According to r2SCAN, a Pb_{Zn} center in ordered ZnSe0.25S0.75 [P-43m, no. 215] (chemically ordered alloy) has a distance from the Pb atom to its nearest neighbour, S (charge +2) of 2.51 Å and a displacement of the Pb atom from the lattice site (charge +2) of 0.07 Å.